First-principles data

a-SiO₂ (4.1 OH/nm²), band of the rock of CH3 bonded to N (mixed with the rock of CH3 bonded to C; rock of CH2 bonded to C and N; the higher in wavenumber of 2 such; one mode per cell) at the reacting site after the step (O)2Hf(NEtMe)2* + H2O → (O)2Hf(NEtMe)(OH)* + HNEtMe (earlier: Hf(NEtMe)4 binds at O-H and loses NEtMe as HNEtMe, then the grafted group loses NEtMe as HNEtMe to another O-H), supercell cross-section 1.5 nm²; r²SCAN+rVV10 (remark: not checked against measurements; one small patch, and a learned potential made the glass; the product may have lower forms); IR intensity per cell with the field normal to the surface 0.3 km/mol